According to B3LYP-D4/C-PCM with no outer waters, [Ni(OH)2(H2O)4]⁺ dissolved in water (octahedral coordination, spin doublet) has a shortest Ni–O(hydroxide) distance of 1.827 angstrom, a longest Ni–OH bond length of 1.833 angstrom, a shortest Ni–O(aqua) bond length of 1.996 angstrom and a largest Ni–O_w bond distance of 2.148 angstrom.